Q: What does HSE06 give for the complex formed by a hafnium-for-aluminum substitution and a vacant aluminum site in θ-alumina (C2/m, monoclinic) (in its lowest form at each charge) (remark: not checked against measurements)?
A: The V_rel (q = -2, E_F = VBM) is 5.0 Å3, the relaxation volume in charge state -2 with the Fermi level at the conduction band minimum is -9.5 Å3, the dΔE_f/dε for (001) in-plane biaxial strain (positive in tension), q = -2, ε_F = 0 at the VBM is 123 meV/% and the first derivative of the defect formation energy with respect to tensile strain, [100] uniaxial stress, q = -2, Fermi level pinned at the top of the valence band is -132 meV/%.